Calculated properties

| crystal | space group | system | theory | remark | result |
|---|---|---|---|---|---|
| Au3In | Pmmn | with the a axis shorter than b | PBEsol + Boltzmann transport | the same calculation in r2SCAN missed its lab check | phonon-limited resistivity at 673 K (along a) 16.9 μΩ cm; phonon-limited resistivity at 673 K (along b) 23.5 μΩ cm; phonon-limited resistivity at 673 K (along c) 24.4 μΩ cm; phonon-limited resistivity at 673 K (averaged over directions) 21.0 μΩ cm |
| gaseous CF2ICF2I | - | name: tetrafluoro-1,2-diiodoethane | binary-encounter-Bethe (BEB) theory on Hartree-Fock orbitals with an ωB97M-V threshold | not checked against measurements | total electron-impact ionization cross section at 100 eV 15.0 Å²; total electron-impact ionization cross section at 200 eV 12.3 Å²; total electron-impact ionization cross section at 500 eV 7.52 Å²; total electron-impact ionization cross section at 1000 eV 4.65 Å² |
| V_O defect in amorphous In-Ga oxide, In/Ga = 1/1 | - | number of atoms: 180, sample index: 5 | HSE06 (relaxed in HSE06) + transition-state theory with r²SCAN prefactors | a learned potential made the glass; not checked against measurements | log10 of the defect's diffusivity in cm²/s (at 100 °C, Fermi level at the conduction band minimum, with trapping at charge 0) -14.5; log10 of the defect's diffusivity in cm²/s (at 200 °C, Fermi level at the conduction band minimum, with trapping at charge 0) -11.9; log10 of the defect's diffusivity in cm²/s (at 300 °C, Fermi level at the conduction band minimum, with trapping at charge 0) -10.1; log10 of the defect's diffusivity in cm²/s (at 400 °C, Fermi level at the conduction band minimum, with trapping at charge 0) -8.9 |
| a-SiO2 with a surface OH coverage of 4.1 per nm² | - | reaction C4H10O3P* + H2O → BuPO3H2 + OH* at a full inhibitor layer of butylphosphonic acid (bound by BuPO3H2 + OH* → PC4H10O3* + H2O; 3.4 per nm²), surface cell area 1.45 nm² | optB88-vdW//r²SCAN+rVV10 | r2SCAN+rVV10 missed its lab check on layers' densities and losses; one patch of a glass that a learned potential made; the slab has a lower form | reaction energy (from the separated reactants to the adsorbed products) -0.50 eV; reaction energy (from the separated reactants to the separated products) 0.79 eV; desorption energy of the gaseous product 1.29 eV |
| Nb4B3C2 | Cmcm | geometry optimized at the r²SCAN level, axis convention c < a < b | DFT-HSE06 | - | product ρλ of resistivity and mean free path (constant mean free path, along a) 16.4 ×10⁻¹⁶ Ω m²; product ρλ of resistivity and mean free path (constant mean free path, along b) 63.8 ×10⁻¹⁶ Ω m²; product ρλ of resistivity and mean free path (constant mean free path, along c) 15.8 ×10⁻¹⁶ Ω m²; product ρλ of resistivity and mean free path (constant mean free path, from the conductivity's mean over directions) 21.5 ×10⁻¹⁶ Ω m² |
| ZrF4(-111) in the β phase | - | reaction Zr(py)* + 4 F* → Zr vacancy + ZrF4(py)(g) (py = pyridine) at a top Zr atom (originally bonded to 6 F), 1.80 nm² supercell | r²SCAN+rVV10 | not checked against measurements; a state may be metastable | desorption energy of the etch product 2.91 eV |
| distorted, bare (100) slab of cubic TaN | - | C atom (in C5H7O; bonded to H and 2 C) of reacted acetylacetone (enol) (split into C5H7O (on Ta) and OH (on Ta)), coverage 0.65 × 10¹⁴ cm⁻² | PBEsol ΔSCF on r²SCAN+rVV10 geometries | not checked against measurements; the thin slab distorts; the surface is metastable, as it has a lower form; the slab is probably too thin, so it may be 0.4 eV off; other products may be lower | core-level C 1s binding-energy shift (relative to C bonded to H and 2 C in gaseous Hacac, after adding the adsorbate-free surface's work function) -2.77 eV |
| gas-phase ion-pair formation e⁻ + In(allyl)Me → In(allyl)⁺ + CH3⁻ + e⁻ | - | - | ωB97M-V//ωB97X-D3(BJ) | not checked against measurements | thermochemical threshold energy at 0 K 7.70 eV |
| germanium | - | substitutional Se dopant, net magnetization 0 μB (q = +2), 1 μB (q = +1) | DFT-r2SCAN | such values missed their lab check | emission width at 0 K (electron capture at charge +2) 0.04 eV |
| Ru(0001) (clean surface) | - | reaction CoCp(CO)2 → Co(C5H5)(CO)* + CO* (CoCp(CO)2 = dicarbonyl(cyclopentadienyl)cobalt) at a full inhibitor layer of acetylacetone (enol) (bound by Hacac → C5H7O2* + ½ H2; 2.5 per nm²), 1.57 nm² supercell, gas pressure 10 Pa | transition-state theory on rev-vdW-DF2//r²SCAN+rVV10 | not checked against measurements; from a constrained structure, not a true saddle; its electronic state is in doubt; the inhibitors move aside, over an unknown barrier; the top may be a constrained point on the way into the layer; with estimated vibrations | log10 of the net rate per site in s⁻¹, ignoring competing reactions (150 °C) -6.0; log10 of the net rate per site in s⁻¹, ignoring competing reactions (250 °C) -5.1; log10 of the net rate per site in s⁻¹, ignoring competing reactions (350 °C) -4.4 |
| monoclinic HfO2 | P21/c | interstitial Cu, charge 0, spin 1/2, about C1 symmetry | DFT-HSE06 | this charge is never the stable one | net spin on all the Cu atoms 0.26 electrons; net spin on all the Hf atoms 0.38 electrons; net spin on all the O atoms 0.35 electrons |
| otherwise Cl-covered Si(001)-2×1 | - | reaction SiCl2(g) → SiCl2* (addition to dangling bonds; the Si atom bridges the two sites) at the two atoms of one dimer (bare Si and bare Si), 2.36 nm² cell | HSE06-D3(BJ)//r²SCAN+rVV10 | r2SCAN+rVV10 missed its lab check on barriers; a barrierless path may exist; a lower path may exist; the saddle may be that of another motion | activation barrier (from the adsorbed state) 0.14 eV; transition-state energy (relative to the separated reactants) -1.65 eV; reverse barrier 0.99 eV |
| cadmium telluride | - | substitutional Pt impurity at the Cd site | DD-RSH-CAM | - | distance from the Pt atom to its nearest neighbour, Te (charge +1) 2.63 Å; displacement of the Pt atom from the lattice site (charge +1) 0.06 Å; distance from the Pt atom to its nearest neighbour, Te (charge -1) 2.65 Å; displacement of the Pt atom from the lattice site (charge -1) 0.05 Å; distance from the Pt atom to its nearest neighbour, Te (charge -2) 2.61 Å; displacement of the Pt atom from the lattice site (charge -2) 0.08 Å |
| amorphous In-Ga-O with In:Ga = 2:1 | - | O atom (bonded to 2 In and 1 Ga; 2.98 Å from the defect) at an O vacancy holding one H (charge +1; as H on metal; the missing O was bonded to 2 In and 1 Ga; nearest metals In at 1.9 Å, In at 2.1 Å, Ga at 2.6 Å, Ga at 3.1 Å and Ga at 3.3 Å) | LAK on r²SCAN geometries | such values missed their lab check; a learned potential made the glass | quadrupole coupling C_Q of ¹⁷O 4.58 MHz |
| hydrogenated amorphous silicon carbonitride (SiCN:H) with 21% H (modelled as Si46N32C26H28) | - | reaction Si-N + H2O → Si-OH + H-N of one molecule with one Si-N bond, at one 1.79 Å bond picked as typical, with the attacked Si bonded to 3 N and 1 C, and the leaving N to 3 Si at angles of 116° and 120° to the bond | rev-vdW-DF2 on r²SCAN+rVV10 geometries | barely checked against measurements; the glass is a bond-switching model; this glass's gap and easiest reactions may be those of defects; probably about 0.2 eV too low, to judge by coupled cluster on molecules; the attacked bond doesn't fully break; a higher saddle may lie on the way | transition-state energy (relative to the free gas and the empty glass) 1.43 eV; activation barrier (from the molecule's lowest state beside the bond) 1.90 eV |
| Mo | Im-3m | randomly placed interstitial C atoms, 3.0 per 100 lattice sites, atoms at rest, averaged over directions | LDA + Kubo-Greenwood on PBEsol geometries | not checked against measurements | residual resistivity 17.3 μΩ cm; residual resistivity per defect concentration 5.8 μΩ cm per % of sites |
| titanium disilicide | Fddd | Ag diffusion by exchange with a vacancy, Si-site substitutional–vacancy pair, vacancy also on the Si site, a shortest and c longest axis | RPBE on r²SCAN geometries | not checked against measurements; activation energies built on it missed their lab check | migration barrier (within the (001) plane) 1.03 eV; upper bound on the migration barrier (in all three dimensions) 1.17 eV; top of the highest hop in which the guest moves (above the lowest guest-vacancy pair) 0.79 eV |
| a free-standing (001) film of 3 cation layers cut from polar orthorhombic (Pca21) ZrO2 | - | polar axis c, 1×2 cell, with 1 × (O²⁻ added on the positive face and O²⁻ taken off on the negative face) per 53 Å² cell | r²SCAN+rVV10 | not checked against measurements; it may have no barrier to the lower form; only metastable | change from the bulk in the spacing between cation layers 1 and 2 (counted from the polarization's positive face) 0.1 %; change from the bulk in the spacing between cation layers 2 and 3 (counted from the polarization's positive face) -1.1 % |
| gallium antimonide | - | substitutional Si impurity at the Ga site, q = +1 | DFT-r2SCAN | - | displacement of Si from the lattice site 0.00 Å |
| graphite cut parallel to the (0001) plane | - | one impact of a neutral 30 eV Ar atom, incident along the normal, on a line that passes 0.08 Å from C at the top and 1.36 Å from C at the top, slab at 0 K | r²SCAN molecular dynamics | one trajectory, not a mean | kinetic energy of the atoms that stay (at the run's end, after 162 fs) 11.30 eV; gain in potential energy (at the run's end, after 162 fs) 7.27 eV; energy carried off by the damping that stands for the surrounding solid (at the run's end, after 162 fs) 3.97 eV |
| Co_6 cluster on monolayer MoSe2 | - | lowest-energy structure found, unreacted with the surface | r²SCAN+rVV10 | this method missed its lab check; rests on an intact structure that is metastable against reacting with the surface | energy to detach one atom as an isolated adatom 1.58 eV; energy to split into adsorbed clusters of 4 and 2 atoms 1.96 eV; energy to split into adsorbed clusters of 3 and 3 atoms 2.56 eV |
| aqueous cleavage of the Si-Si bond of Si(SiH3)(PH2)(OH)-SiH3 (a cluster model of silicon with phosphorus) by F⁻ | - | plus 3 explicit H2O, etchant conc. 1 M, proceeding associatively | ωB97M-V/C-PCM//B3LYP-D4 | this method missed its lab check; the change with temperature is unreliable | log10 of the Eyring rate per bond in s⁻¹ (80 °C, 1 mol/L of etchant) 2.6 |
| the reaction IrH(PF3)4(g) + 1/8 (CH3)3CNH2(g) → Ir(s) + 4 PF3(g) + 1/2 CH4(g) + 1/8 NH3(g) | - | - | ωB97M(2) with measured sublimation enthalpies | the same calculation in ωB97M-V missed its lab check | reaction enthalpy at 298 K 2.78 eV |
| beta-silicon nitride | - | substitutional Nb impurity at the Si site, net magnetization 2 μB (q = -1), 1 μB (q = -2) | HISS | this method missed its lab check | transition level above valence band (-1/-2) 5.90 eV; transition level below conduction band (-1/-2) 0.73 eV |